Simulation summary

As1 C6 Sb1 Ti8 (P2/m) was studied in PET-MAD-S 1.6 (machine-learned potential), where its GH equals 112.7 GPa, its aggregate Young's modulus Y (VRH) equals 281.1 GPa, its highest Γ-point phonon frequency of the simulation cell equals 666.8 cm-1, its excess enthalpy over a mechanical mixture of R3̄m Ti₄C₃As and R3̄m Ti₄C₃Sb equals 12.77 meV atom⁻¹, its isotropic Poisson ratio (VRH) equals 0.247 and its longitudinal acoustic velocity (polycrystalline average) equals 7.772 km s⁻¹.
the (100) ordered In₀.₇₅Ga₀.₂₅P surface (I4̄2m) (11.5 Å thin film) was studied in MS-PBEl, where its electron affinity (EA) equals 3.82 eV.
Within HSE, Ag8 Sn3 (C2/m) (remark: doubtful: it includes the strain energy of another functional's geometry) is found to have a formation energy of 0.01 eV per atom.
Within r²SCAN, Al2 Ga4 P3 Sb3 (Cm) is found to have an a-axis length of 13.55 Å, a b-axis length of 4.100 Å and a cell parameter along the c axis of 11.64 Å.